DFT results

A neutral gold vacancy (V_Au) (site 3 of 7) in Au₁₂In₃Bi [Amm2] (32-site supercell) was studied in r2SCAN, where its average displacement of first-nearest-neighbor atoms away from the defect site equals -0.071 Å and its maximum host-atom displacement Δr_max equals 0.195 Å. A substitutional gallium impurity at the silicon site (Ga_Si) in Ti₂CSi MAX phase (substitution level 1/8) was studied in r2SCAN, where its DOS near E_F (about ±0.4 eV) equals 0.361 states/eV per atom. Within PBEsol, a neutral tantalum vacancy (V_Ta) (next to 5 Si, 6 Ta and 4 Ti) in Ti₅Ta₅Si₆ [Amm2] (32-site supercell) is found to have a DOS near E_F (about ±0.4 eV) of 0.686 states/eV per atom. Within r2SCAN, the (0 0 1) surface of TiNb₂Ru₆Al₃ [Immm] (19.4 Å thick) is found to have a DOS near E_F (about ±0.2 eV) of 0.368 states/eV per atom.